DFT results

iron titanium sulfide FeTi₂S₄ in C2/m, No. 12, (001) facet, thickness t = 15.0 Å by LDA (remark: doubtful) → average distance from each atom to its closest neighbor 2.258 Å, height difference between the highest and lowest nuclei in the film 14.46 Å, shortest interatomic distance 2.205 Å
copper tin oxide CuSnO₂ in P4mm, No. 99, freestanding sheet, 1 layer thick by PBE+D3(BJ) → E_vac − EF 4.91 eV
Ag-Al compound Ag₂Al₃ in C2/m, No. 12, (001) facet, thickness t = 15.0 Å by RPBE → E_vac − EF 4.03 eV
ordered TlSe₀.₇₅S₀.₂₅ in Fmm2, No. 42 by r2SCAN → D_calc 7.838 g/cm3, average distance from each atom to its closest neighbor 2.843 Å, lattice constant a 7.038 Å, b lattice parameter 11.41 Å, unit-cell edge length c 11.46 Å, average bond length from Se to its 2 closest atoms 2.697 Å
AlGa3Te2Se2 in P3m1 by LDA → formation enthalpy -0.44 eV per atom
hafnium carbide HfC in P6₃/mmc, No. 194, (0001) facet, thickness t = 9.3 Å by WC → valence band maximum below the vacuum level 4.04 eV
Ti-Cu-Al compound TiCuAl₄ in Cmmm, No. 65, Li on the Cu site (Li_{Cu}), site fraction 1/4 by PBEsol → electronic density of states near the Fermi level (within about 0.4 eV) 0.497 states/eV per atom
Hf₂CN in R-3m, No. 166, (11-20) facet, thickness t = 4.8 Å by PBEsol → E_vac − EF 3.58 eV